{"formula": "HZO", "sg": "Pc, monoclinic", "case": "complex formed by Zr-site Y and Hf-site Al (YZr–AlHf), polar orthorhombic phase, Hf and Zr in alternate (001) planes, charge -1, spin 1/2, about C1 symmetry, nucleus: O with 1 Al at 1.98 Å, 1 Hf at 2.05 Å and 1 Zr at 2.21 Å, 2.47 Å from the atom with the most spin", "xc": "r2SCAN on HSE06 geometries", "remark": "this charge is never the stable one; in a test radical the isotropic part was over 25% off the all-electron value", "Fermi contact hyperfine coupling a_iso of ¹⁷O [MHz]": -30.1, "electron–nuclear dipolar coupling constant T for ¹⁷O (A∥ = A_iso + 2T) [MHz]": -22.6}
{"formula": "zinc-blende SiGe", "case": "Si-site Au (AuSi), an ordered alloy, charge 0, spin 1/2, about Cs symmetry, nucleus: Si with 4 Ge at 2.40 to 2.42 Å, 4.5 Å from the atom with the most spin, mean of 2 alike", "xc": "DD-PBE0 on HSE06 geometries", "remark": "not the lowest state that a search found; the ground state is unsure; sensitive to the k-mesh; the isotropic part lacks core polarization", "A_iso(²⁹Si) [MHz]": -9.44, "axial spin-dipolar term b of the ²⁹Si A-tensor (A∥ = a_iso + 2b) [MHz]": -2.04}